Calculated properties

r²SCAN+rVV10 predicts that the reaction O-H* + SbCl3 → O-SbCl2* + HCl (first ligand exchange) on silanol-terminated SiO2(101) in the α-cristobalite structure, αOH = 4.9 OH/nm² (single silanols only) (1.63 nm² cell) has a length of the new Sb-O bond in the product of 1.95 Å.